First-principles data

OH/H-terminated Ge(100)-(2×1) (one of each per dimer, all OH on the same side of the dimer row), Ti atom (in C6H18N3Ti; bonded to 3 N, and to O of the surface) of the adsorbed product of the step O-H* + Ti(NMe2)4 → O-Ti(NMe2)3* + HNMe2, coverage 0.78 per nm² by r2SCAN+rVV10 (remark: the product may have lower forms) => smallest bond length d(Ti–N) 1.89 angstrom, Ti-N bond length (max) 1.96 angstrom, r(Ti_ads–O_surf) 1.82 angstrom, vertical distance above the highest heavy atom of the adsorbate-free surface 1.7 angstrom
bare TiN(100), surface Ti atom (bonded to 5 N, and to Cl of the adsorbate; 0.1 Å above the adsorbate-free surface's top heavy atom) beside the adsorbed product of the step TaCl5 → TaCl4* + Cl*, coverage 0.86 per nm² by r2SCAN+rVV10 (remark: the product may have lower forms) => smallest bond length d(Ti–N) 2.11 angstrom, Ti-N bond length (max) 2.20 angstrom, Ti–Cl bond length to the adsorbate 2.34 angstrom